With HSE06, we obtain for LiSe8 (C2) a density of states N(E) averaged over approximately EF ± 0.2 eV of 0.206 states/eV per atom.